HSE06 gives Ti₃GeO₈ [P2/m, #10] a computed minimum direct energy gap of 3.19 eV.